DFT results

Q: What does r2SCAN give for a (001)-oriented LuYCo2C2 surface (Pmmm)?
A: The surface energy is 2.1 J/m2.

Q: What does r2SCAN+U+rVV10 give for Zn2VO(AsO4)2 (Cc)?
A: The largest atomic moment is 0.71 μB, the magnetisation is 0.00 T and the lead of parallel spins over the best other order is -2 meV per magnetic atom.

Q: What does r2SCAN+U give for Co2Mn2VO6(PO4) (C2)?
A: The net magnetic moment is 0.0 μB/atom.

Task: estimate the r2SCAN+rVV10 result for Hf3P4 (P4/mmm).
Answer: density 8.82 g/cm³, energy above competing phases 81 meV/atom, cohesive energy 6.09 eV/atom and states at Fermi level 0.31 per eV per atom

Q: What does r2SCAN give for a (102)-oriented FeSi surface (P21/c)?
A: The surface energy is 2.1 J/m2.

Task: estimate the r2SCAN result for LaNbSn2 (I4/mmm).
Answer: density 7.20 g/cm³, energy above competing phases 190 meV/atom, cohesive energy 4.64 eV/atom and states at Fermi level 0.88 per eV per atom

Q: What does r2SCAN give for a (210)-oriented Fe3Ir5B2 surface (P4/mbm)?
A: The surface energy is 2.2 J/m2.

Q: What does r2SCAN give for pentlandite Co9S8 (remark: the magnetic order is undecided)?
A: The largest atomic moment is 0.29 μB, the magnetisation is 0.00 T, the size of the spin polarisation at Fermi level is 0.00 % and the lead of parallel spins over the best other order is 0.0 meV per magnetic atom.

Task: estimate the r2SCAN+U+rVV10 result for Ni3SnO5 (C2).
Answer: net magnetic moment 0.0 μB/atom

Task: estimate the r2SCAN result for SrPbHf2O6 (R3).
Answer: volume 14 Å³/atom

Task: estimate the r2SCAN result for MgIn3 (Cmce).
Answer: formation energy -0.1 eV/atom

Q: What does r2SCAN+rVV10 give for MgMo3Co4Ge4 (I-42m)?
A: The density is 7.98 g/cm³ and the cohesive energy is 4.86 eV/atom.

Q: What does r2SCAN+rVV10 give for RuTa2O7 (Pnna)?
A: The formation energy is -2.5 eV/atom.

Q: What does r2SCAN give for MnTiN (P4/mmm)?
A: The formation energy is -1.2 eV/atom.

Q: What does r2SCAN give for Cu3ScO6 (P63mc)?
A: The volume is 11 Å³/atom.

Q: What does r2SCAN give for Cu3Au-type ZrIr3?
A: The shear modulus is 166 GPa and the Young's modulus is 417 GPa.